Crystal	Space group	Method	Remark	Electron effective mass [m0]
LaSc3O6	R-3	r2SCAN	-	1.56
NbTe2Br2	P-1	rVV10	-	0.67
NaSrRhF6	P312	r2SCAN	doubtful	4.75
SrPbS2	P4/mmm	LDA	-	0.14
SnAs4Se7	P-3m1	r2SCAN+rVV10	-	0.17
LiBa2AgP2	P-6m2	vdW-DF-cx	-	0.38
SnPb4S2Te3	Cm	r2SCAN-L	-	0.22
FrCsTiCl6	F-43m	BEEF-vdW	-	3.84
SnPAsO6	P312	r2SCAN	-	0.42
Li2BeSiTe4	I-4	r2SCAN+D3(BJ)-ATM	-	0.59
YCd2AsO6	R3	r2SCAN	-	0.30
Ge2BiSbSe5	Cm	r2SCAN	doubtful: the gap is so narrow that the bands may be inverted	0.14
Cs2SrCdBr6	Fm-3m	mBEEF	-	0.40
AgCuGa2SeSTe2	P1	optB88-vdW+U	-	0.07
NaAg2TlCl6	R3	WC	-	0.49
double perovskite LiLa2NbO6	-	WC	-	1.98
SnGe3SSe3	R3m	r2SCAN	doubtful: it relaxed to a cell whose proportions differ from the given one's by over 8%	0.26
ScInAl2N4	C2/m	HLE17	-	0.70
In3AlP3Sb	R3m	SG4	-	0.08
BaSrPb4Te6	C2/m	r2SCAN+rVV10+SOC	-	0.13
CuNCO	Cmcm	SCAN+rVV10	-	0.54
Pb5STe4	R3m	r2SCAN	-	0.40
SrSnO2	Pmmn	r2SCAN+rVV10	-	0.67
Na2ThPbSeS3	Pm	r2SCAN+SOC	-	0.92
SnHgSeTe	P63mc	MS1	doubtful	0.31
Li2AlBSe4	I-4	AK13	-	1.79
Mg2GaSbN4	Pmn21	r2SCAN	-	0.19
MgHgZnS3	Imm2	LDA	-	0.14
Ge2Bi2S2Te3	R3m	r2SCAN+rVV10	-	0.24
CuC2NH2I	P-1	LDA	doubtful	2.23
Ag2CdGeCl6	R3	r2SCAN+rVV10+SOC	-	0.88
KGa2F7	Cmmm	MS-PBEl	-	0.47